{"compound": "Br6CsNaPa", "space_group": "P-31c, no. 163", "method": "r2SCAN+rVV10", "absolute value of the nuclear quadrupole coupling constant of sodium [MHz]": 0.096, "frequency of the uppermost Na NQR line [MHz]": 0.048, "EFG tensor eigenvalue V_zz for Br [×10²¹ V/m²]": 7.47, "asymmetry parameter of the electric field gradient at Br": 0.41, "absolute value of the nuclear quadrupole coupling constant of bromine [MHz]": 55.7, "frequency of the uppermost Br NQR line [MHz]": 28.6}
{"compound": "Pt9ZnZr2", "space_group": "P4/mmm, no. 123", "method": "r2SCAN", "ΔH_f [eV per atom]": -0.89}
{"compound": "Nb2PtTa5", "space_group": "C2/m, no. 12", "method": "r2SCAN", "maximum ρλ over the transport axes [×10⁻¹⁶ Ω m²]": 12.5}
{"compound": "IrPt2Rh2", "space_group": "Immm, no. 71", "method": "r2SCAN", "absorptive part ε_2 of the interband dielectric function averaged from 800 to 2500 nm": 100}
{"compound": "Ag7CrF12", "space_group": "R-3, no. 148", "method": "r2SCAN+U", "mean Bader effective charge Q_B of Ag [e]": 0.91, "mean Bader effective charge Q_B of Cr [e]": 2.06, "mean Bader effective charge Q_B of F [e]": -0.70}
{"compound": "Cu5O2(AsO4)2", "space_group": "P-1", "method": "HSE06", "magnitude of the largest Cu magnetic moment within atomic spheres [μB]": 0.74, "magnitude of the largest O magnetic moment within atomic spheres [μB]": 0.15}
{"compound": "TlCu2RuCl8", "space_group": "P-1", "method": "r2SCAN+U+rVV10", "ΔH_f [eV per atom]": -0.79}
{"compound": "CuMgSr2", "space_group": "Amm2, no. 38", "method": "r2SCAN", "unscreened free-electron (Drude) plasma energy [eV]": 3.89, "minimum Drude plasma frequency over polarization directions [eV]": 3.14, "lowest plasmon energy ħω_pl [eV]": 8.87, "−ε_1/ε_2 at 633 nm": 1.5, "solar energy absorption of an opaque layer [%]": 27, "visible light transmittance of a 10 nm film [%]": 53}
{"compound": "Pd3S", "space_group": "I-4, no. 82", "method": "r2SCAN", "Pd 4d projected DOS at the Fermi level (states/eV per Pd atom)": 0.24, "S 3p projected DOS at the Fermi level (states/eV per S atom)": 0.31}
{"compound": "Br6Ti2Tl", "space_group": "C2/m, no. 12", "method": "r2SCAN+U+rVV10", "conduction-band density-of-states effective mass [m_0]": 2.6, "N_c at 300 K [cm^-3]": 1.1e+20, "E(next same-spin CB) − E(lowest CB) [eV]": 0.86, "energy separation to the opposite-spin conduction band minimum [eV]": 1.56, "effective mass of holes [m_0]": 4.0, "density of states effective mass of holes [m_0]": 4.4}
{"compound": "La2Ge", "space_group": "Pnma", "method": "r2SCAN", "La 5d projected DOS at the Fermi level (states/eV per La atom)": 0.76, "La 4f projected DOS at the Fermi level (states/eV per La atom)": 0.065, "Ge 4s projected DOS at the Fermi level (states/eV per Ge atom)": 0.008, "Ge 4p projected DOS at the Fermi level (states/eV per Ge atom)": 0.16}
{"compound": "Ba4B2ON4", "space_group": "Cmce", "method": "r2SCAN", "energy separation ΔE to the next valence band [eV]": 0.00}
{"compound": "Cr2Li2O6Sn", "space_group": "Cmce, no. 64", "method": "r2SCAN+U", "avg. Bader vol. (Li) [Å^3]": 3.3, "avg. Bader vol. (Cr) [Å^3]": 7.7, "avg. Bader vol. (Sn) [Å^3]": 10.2, "avg. Bader vol. (O) [Å^3]": 14.3}
{"compound": "AgCs2I6Np", "space_group": "P-3m1, no. 164", "method": "r2SCAN+rVV10", "magnitude of m_s(Np) with SOC [μB]": 3.69, "total spin magnetic moment with spin-orbit coupling [μB per formula unit]": 3.88}
{"compound": "LiSr2(CN2)Br3", "space_group": "Fd-3m", "method": "r2SCAN", "K/μ": 2.58, "longitudinal wave velocity [km s⁻¹]": 3.97, "shear wave velocity [km s⁻¹]": 2.01, "average sound speed v_avg [km s⁻¹]": 2.25, "θ_D [K]": 240, "κ_ph,min [W/m·K]": 0.57}
{"compound": "YPd2Ga5", "space_group": "Immm", "method": "r2SCAN", "absorption cross section per unit volume of a small sphere in water from 400 to 700 nm [μm²/μm³]": 13, "absorption cross section per unit volume of a small sphere in water from 700 to 1350 nm [μm²/μm³]": 4.5}
{"compound": "CuOSSb", "space_group": "Pbcm, no. 57", "method": "r2SCAN", "mean Bader effective charge Q_B of Cu [e]": 0.43, "mean Bader effective charge Q_B of Sb [e]": 1.78, "mean Bader effective charge Q_B of O [e]": -1.29, "mean Bader effective charge Q_B of S [e]": -0.92}
{"compound": "PdAuZn4", "space_group": "C2/m", "method": "r2SCAN", "absorption cross section per unit volume of a small sphere in water from 400 to 700 nm [μm²/μm³]": 22, "absorption cross section per unit volume of a small sphere in water from 700 to 1350 nm [μm²/μm³]": 2.7}
{"compound": "Hf2N", "space_group": "Pnnm", "method": "r2SCAN", "ε_1 at 633 nm": 0.46, "imaginary part of the dielectric function at 633 nm": 14}
{"compound": "FeGeTa", "space_group": "P4/nmm, no. 129", "method": "r2SCAN + spin-orbit coupling", "magnetic anisotropy energy density [MJ/m³]": -9.58, "magnetic anisotropy ΔE [meV per magnetic atom]": -2.6}
{"compound": "As2RbS4", "space_group": "P-1, no. 2", "method": "r2SCAN+rVV10", "CBM effective mass [m_0]": 0.87}
{"compound": "FH2LaO2", "space_group": "P21/m, no. 11", "method": "r2SCAN shifted to the HSE06 gap", "589 nm refractive index along an indicatrix axis inclined at 18° to a": 1.69, "n (λ = 589 nm, E at 12° to c)": 1.69, "RI at 589 nm (along b)": 1.70}
{"compound": "Au8Cr", "space_group": "I4/mmm, no. 139", "method": "r2SCAN", "EFG tensor eigenvalue V_zz for Cr [×10²¹ V/m²]": -0.33, "asymmetry parameter of the electric field gradient at Cr": 0.00, "absolute value of the nuclear quadrupole coupling constant of chromium [MHz]": 1.19, "frequency of the uppermost Cr NQR line [MHz]": 0.593}
{"compound": "As2BaGe2", "space_group": "P42mc, no. 105", "method": "r2SCAN+rVV10", "linear pressure coefficient of E_g [meV/GPa]": -6.5, "calculated change in band gap per unit volumetric strain [eV]": 0.34, "calculated direct band gap deformation potential ∂E_g,dir/∂ln V [eV]": 2.32, "bulk modulus B [GPa]": 51.8}
{"compound": "AlFe2GaMn2W2", "space_group": "P-4m2, no. 115", "method": "r2SCAN", "fractional change in magnetic moment per fractional change in volume": 1.93, "bulk modulus B [GPa]": 164}
{"compound": "CsSe2Yb", "space_group": "P63/mmc, no. 194", "method": "r2SCAN+rVV10", "occupied Se 4p band center relative to the Fermi level [eV]": -1.55}
{"compound": "Al2PdY", "space_group": "Cmcm, no. 63", "method": "r2SCAN", "maximum ρλ over the transport axes [×10⁻¹⁶ Ω m²]": 27.4}
{"compound": "Ba3Cd4La", "space_group": "P4/mmm, no. 123", "method": "r2SCAN", "Cd 4d PDOS per atom integrated over occupied states": 10, "occupied Cd 4d band center relative to the Fermi level [eV]": -8.93}
{"compound": "PbPr2Zn5", "space_group": "Cmcm, no. 63", "method": "r2SCAN", "color coordinate L*": 77, "color coordinate a*": -1, "b* (CIELAB color)": -5, "C* value in CIELAB color space": 5}
{"compound": "In3Mg", "space_group": "P4/mmm, no. 123", "method": "r2SCAN", "avg. Bader vol. (Mg) [Å^3]": 8.5, "avg. Bader vol. (In) [Å^3]": 29.9}
{"compound": "AlB2MnV", "space_group": "Amm2, no. 38", "method": "r2SCAN", "V 3d PDOS per atom integrated over occupied states": 4.0, "occupied V 3d band center relative to the Fermi level [eV]": -2.40, "Mn 3d PDOS per atom integrated over occupied states": 5.8, "occupied Mn 3d band center relative to the Fermi level [eV]": -2.79, "Al 3p PDOS per atom integrated over occupied states": 2.2, "occupied Al 3p band center relative to the Fermi level [eV]": -4.26}
{"compound": "Al2HgSe3", "space_group": "C2/m, no. 12", "method": "r2SCAN+rVV10", "atomic volume [Å³/atom]": 26.7}